1. Cu6Mn9O20 [P-1], element: O: r2SCAN, with a core hole mean O 1s core-level binding energy from core-hole calculations 529.75 eV, maximum O 1s BE difference between sites 0.63 eV